First-principles data

CH₃C(O)CHC(CH₂)O(ads) → CH₂C(O)CHC(CH₂)O(ads) + H(ads) on Si-terminated PtSi(011) (axes b < a < c) / rev-vdW-DF2 (remark: the barrier may be too low, as DFT didn't follow the whole path) / d(C–H) at the transition state for the bond being cleaved: 1.91 angstrom / TS imaginary mode frequency with a frozen slab (absolute value): 65 cm⁻¹ / net Bader charge on the adsorbate in the activated complex: -2.00 e / ΔZPE‡ (forward): -0.11 eV
GaP, O_P defect, charge 0, spin 1/2, about C3v symmetry, nucleus: P with 4 Ga at 2.35 to 2.39 Å, 4.42 Å from the atom with the most spin, mean of 6 alike / r2SCAN on HSE06 geometries (remark: the isotropic part lacks core polarization) / ³¹P Fermi contact hyperfine constant: 4.18 MHz / ³¹P anisotropic hyperfine coupling constant b (A∥ = a + 2b): 2.13 MHz